Computed values

CdMg2O8Zn5 [Cm, No. 8], (001) biaxial strain, ε = -1% by r²SCAN => mean electron mass 0.24 m_e
LiInO2 [R-3m] by mBJ => mean electron mass 0.45 m_e
CsH2Rb [R-3m, No. 166] by GGA-PBE (remark: doubtful) => mean electron mass 0.49 m_e
CdO8S2Sr [Amm2, No. 38] by PBEsol+D3(BJ) => mean electron mass 0.49 m_e
HfO4Zr [Pc, No. 7], (001) biaxial strain, ε = -1.5% by BLYP => mean electron mass 2.09 m_e
O2SnZn [P2_1/m, No. 11] by r2SCAN+rVV10 => mean electron mass 0.38 m_e
rock-salt CsF, under an applied pressure of 4 GPa by DFT-LDA => mean electron mass 0.83 m_e
Br2CaH12O6 [P321, No. 150], -0.5% strain applied along the [0001] axis by vdW-DF-cx => mean electron mass 0.40 m_e
CdMgTe5Zn3 [R3m, No. 160] by PBE+D4 => mean electron mass 0.09 m_e
LaYSc2O6 [Pm], at 4.5 GPa by WC => mean electron mass 1.02 m_e
SeTeZn2 [P3m1, No. 156], (10-10) biaxial strain, ε = +1% by GGA-PBE => mean electron mass 0.07 m_e
AsGaIn4P4 [Imm2, No. 44] by SCAN => mean electron mass 0.06 m_e
In6ScBN8 [P-42m] by DFT-LDA => mean electron mass 0.17 m_e
CeO6Th2 [Immm, No. 71], +1.6% strain along [001], no Poisson relaxation by GGA-PBEsol (remark: doubtful) => mean electron mass 9.19 m_e
GeSe2Sn [Pmc2_1, No. 26], (001) biaxial strain, ε = +1.5% by rev-vdW-DF2 => mean electron mass 0.25 m_e
Se2Te3Zn5 [Cm, No. 8] by r²SCAN => mean electron mass 0.12 m_e
BrClTl2 [P4mm, No. 99] by GGA-PBE (remark: doubtful) => mean electron mass 0.23 m_e
BaO6SrTi2 [R3m, No. 160], (0001) biaxial strain, ε = +2% by GGA-PBEsol => mean electron mass 1.11 m_e
As4Mg4RbSc [P2/m, No. 10], (001) biaxial strain, ε = +3% by GGA-PBEsol (remark: doubtful) => mean electron mass 0.42 m_e
Ag2NbO6Ta [R3, No. 146], (0001) biaxial strain, ε = +2.4% by TPSS (remark: doubtful) => mean electron mass 0.71 m_e
24R-CSi, (0001) biaxial strain, ε = +1% by mBJ => mean electron mass 0.48 m_e; vs measured: unstrained CSi (α, wurtzite, P63mc): electron mass = 0.6 m_e
CuI [P3m1, No. 156], +2% biaxial strain parallel to (0001), zero out-of-plane strain by GLLB-SC => mean electron mass 0.24 m_e; vs measured: unstrained CuI (γ, zincblende, F-43m): electron mass = 0.3 m_e
Al2LaO6Y [I-42m, No. 121], +3% biaxial strain parallel to (100), zero out-of-plane strain by GGA-PBE => mean electron mass 0.67 m_e
GeSi3 [P3m1, No. 156], (0001) biaxial strain, ε = -2.4% by GFN1-xTB (tight binding) (remark: doubtful: the gap is so narrow that the bands may be inverted) => mean electron mass 0.43 m_e
InN6Sc4Y [Cm, No. 8] by WC => mean electron mass 0.30 m_e
Cu2InAlO4 [C2/m], +1% biaxial strain in the (010) plane, other dimensions held by PBE+U+D3 => mean electron mass 0.43 m_e
GaInO6Y2 [P-6m2, No. 187] by GGA-PBE => mean electron mass 0.38 m_e
delafossite ScCuO2 [R-3m] by r2SCAN+D3(BJ) => mean electron mass 0.68 m_e
zinc-blende GaAs [F-43m], at 3 GPa by PBE+D3(BJ) => mean electron mass 0.04 m_e; vs measured: GaAs (F-43m) at ambient pressure: electron mass = 0.07 m_e (band edge)
Al8Te2Se5S [Pm] by PBE+D3(BJ) (remark: doubtful) => mean electron mass 0.48 m_e
AuRbSe [Cmcm, No. 63] by GGA-PBEsol => mean electron mass 0.36 m_e
BaO6SrZr2 [P4/mmm, No. 123], under an applied pressure of 3 GPa by DFT-LDA => mean electron mass 0.46 m_e